At the HSE06 ΔSCF on r²SCAN+rVV10 geometries level, a surface Mg atom (bonded to 5 O, and to Cl of the adsorbate; level with the adsorbate-free surface's top heavy atom) beside intact adsorbed SiMe3Cl on bare MgO (100) substrate (surface coverage 0.71 nm⁻²) (remark: its lab check passed, but had no case like this; at best metastable, as a reacted form is lower) shows a XPS chemical shift of Mg 2p3/2 from the substrate component of 0.66 eV.
At the r2SCAN meta-GGA level, an O atom (bonded to 1 In and 2 Ga; 3.42 Å from the defect) at interstitial H (charge -1; as H on metal; nearest metals In at 1.9 Å, In at 2.0 Å, In at 2.2 Å, Zn at 2.9 Å and Ga at 3.2 Å) in amorphous 2:2:1 indium-gallium-zinc oxide (remark: such values missed their lab check; a learned potential made the glass; usually not the lowest form at this charge) shows a ¹⁷O QCC (C_Q) of 5.72 MHz and an asymmetry ηQ of the quadrupole coupling tensor of 0.12.
According to rev-vdW-DF2 on r²SCAN+rVV10 geometries, one H2 molecule in vitreous AlN (remark: not checked against measurements; a learned potential made the glass; for the intact gas, which may also react with the glass; may be too low, as a cell with no path isn't counted) has a median Ea for permeation (highest transition state on the easiest route through the glass vs. the free gas, n = 4 cells) of 4.11 eV and a median migration energy Em of 4 model cells (deepest site to the peak of the lowest-barrier path across the glass) of 3.69 eV.
According to r²SCAN+rVV10, a surface Ru atom (bonded to 9 Ru, and to N of the adsorbate; 0.1 Å above the adsorbate-free surface's top heavy atom) beside intact adsorbed HNMe2 on bare (0001)-oriented ruthenium surface (surface coverage 0.99 nm⁻²) has a minimum bond distance r_min(Ru–Ru) of 2.62 Å, a d_max(Ru–Ru) of 2.73 Å and a Ru–N bond length to the adsorbate of 2.23 Å.